Simulation summary

According to GGA-PBE, C substituting for N (next to 3 Nb and 3 Zr) in HfZr2NbN4 (P-6m2) (1 in 16) (remark: doubtful: it includes the strain energy of another functional's geometry) has a substitution energy of 1.3 eV.
According to GGA-PBE, Sn_Ga in In3GaP4 (Amm2, #38) (1-in-4 replacement) (remark: doubtful: it includes the strain energy of another functional's geometry) has a substitution energy of 1.1 eV.
At the BLYP level, Hf_Zr (site 1 of 2) in ZrSiC2 (P3m1, #156) (1-in-8 replacement) (remark: doubtful: it includes the strain energy of another functional's geometry) shows a substitution energy of -0.2 eV.
According to vdW-DF-cx, Al_Ge in Ti4Si3Ge (Fmmm, #69) (1-in-4 replacement) (remark: doubtful: it includes the strain energy of another functional's geometry) has a substitution energy of 0.1 eV.
At the PBE+D3(BJ) level, Bi substituting for Te (next to 3 V) in WVS2Te2 (P3m1) (1 in 8) shows a substitution energy of 0.8 eV.
According to GGA-PBE, Sn_Ta in Ta2Si (ditantalum silicide) (I4/mcm, #140) (1-in-16 replacement) has a substitution energy of 2.5 eV.
At the MACE-MPA-0 (machine-learned potential) level, O_N (next to 3 Al and 1 Sc) in ScGaAl2N4 (Pm, #6) (biaxially strained by +3% in the (010) plane ({11-20} in parent hexagonal indices), 1 out of 16 replaced) shows a substitution energy of -2.3 eV.
According to SevenNet-0 (machine-learned potential), Bi_Ge in PtGe2 (platinum digermanide) (Pnnm, #58) (1-in-16 replacement) has a substitution energy of 0.3 eV.
According to GGA-PBE, N substituting for S in Mg2SSe (I-4m2) (1 in 8) (remark: doubtful) has a substitution energy of 3.8 eV.
At the GGA-PBE level, Zn_Ga (site 1 of 3) in Ga3AlO6 (R3, #146) (1-in-12 replacement) shows a substitution energy of 2.9 eV.
At the MACE-MPA-0 (machine-learned potential) level, Zn_Ga in InGaN2 (P3m1, #156) (1-in-9 replacement) shows a substitution energy of 1.1 eV.
At the r²SCAN level, Al_Si (site 2 of 2) in R8 elemental silicon (R-3, #148) (1-in-32 replacement) shows a substitution energy of 0.8 eV.
According to PBE+D3, Bi substituting for Te in wurtzite ZnTe (P63mc) (1 in 18) (remark: doubtful: it includes the strain energy of another functional's geometry) has a substitution energy of 2.1 eV.
According to PET-MAD-S 1.6 (machine-learned potential), As_S (site 2 of 3) in ZrTiS3Se (P3m1, #156) (1-in-12 replacement) (remark: doubtful: it includes the strain energy of another functional's geometry) has a substitution energy of 2.6 eV.
According to PET-OMat-S (machine-learned potential), Al_Ni in LaNiBN (P4/nmm, #129) (1-in-8 replacement) has a substitution energy of 0.4 eV.
At the PET-OMat-S (machine-learned potential) level, Hf_Ir in rutile iridium(IV) oxide (1-in-8 replacement) shows a substitution energy of -7.4 eV.
At the SCAN level, Mg_Al in w-aluminium nitride (1-in-18 replacement) (remark: doubtful: it includes the strain energy of another functional's geometry) shows a substitution energy of 3.6 eV.
At the GGA-PBEsol level, C_N in willemite-II trisilicon tetranitride (I-43d, #220) (1-in-16 replacement) shows a substitution energy of 3.4 eV.
According to PET-OMAD-S (machine-learned potential), Mo_Ta in ZrTaC2 (P4/mmm, #123) (-1.6% biaxial strain in the (001) plane, 1/8 doping) has a substitution energy of 1.7 eV.
At the GGA-PBE level, Zn substituting for Ga (site 1 of 4) in Ga4AlAs5 (R3m) (1 in 12) (remark: doubtful) shows a substitution energy of 0.7 eV.
According to GGA-PBE, Al_Zn in cubic spinel zinc gallium oxide (1-in-4 replacement) (remark: doubtful: it includes the strain energy of another functional's geometry) has a substitution energy of -1.6 eV.
According to PBE+D3, Au_Ca in CaMgF4 (I41md, #109) (1-in-4 replacement) (remark: doubtful: it includes the strain energy of another functional's geometry) has a substitution energy of 9.6 eV.
According to r²SCAN, Ni_Pd in FePdSi4 (R-3m, #166) (1-in-4 replacement) has a substitution energy of -0.2 eV.
At the PET-MAD-S 1.6 (machine-learned potential) level, Zn substituting for Al (next to 5 Al and 6 Cu) in AlCu (P-1) (1 in 15) shows a substitution energy of 0.2 eV.
According to PET-OMat-S (machine-learned potential), In_Si (next to 1 Hf, 2 Si, 4 Ti and 2 Zr) in HfZrTi2Si4 (P-1, #2) (1-in-16 replacement) has a substitution energy of 1.9 eV.
At the r²SCAN level, C_Si in MnP-type palladium monosilicide (1-in-16 replacement) (remark: doubtful: it includes the strain energy of another functional's geometry) shows a substitution energy of 3.4 eV.
At the GGA-PBEsol level, W substituting for Nb (next to 3 C and 3 N) in Nb3CN2 (P-6m2) (1 in 12) shows a substitution energy of 0.5 eV.
According to MACE-MPA-0 (machine-learned potential), As substituting for Sb in α-Cs3Sb2Cl9 (P321) (1 in 4) has a substitution energy of 0.7 eV.
According to SevenNet-l3i5 (machine-learned potential), Ga_Al in fluorite-type platinum dialuminide (1-in-16 replacement) has a substitution energy of 0.4 eV.
According to DFT-LDA, Mn substituting for Mg (site 3 of 3) in Mg5Se2Te3 (C2/m) (1 in 15) has a substitution energy of 2.6 eV.
At the r²SCAN level, Pt_Co in B2 SiCo (1-in-16 replacement) (remark: doubtful: it includes the strain energy of another functional's geometry) shows a substitution energy of 1.5 eV.
At the r²SCAN level, Bi substituting for Ti in HfZrTiN3 (P3m1) (1 in 4) shows a substitution energy of 8.3 eV.